Computed values

When a vanadium atom occupying a Te lattice site in Ba₃Te₂O₉ (space group No. 194) is calculated with the study of a defect (r2SCAN, along one configuration coordinate), the defect luminescence FWHM at 300 K is 0.73 eV and the HR factor of the defect is 24.7.
When Tl_Zn in ZnH₂C₄O₄ (space group No. 15) is calculated with the study of a defect (r2SCAN, along one configuration coordinate), the defect luminescence FWHM at 300 K is 0.65 eV and the HR factor of the defect is 14.9.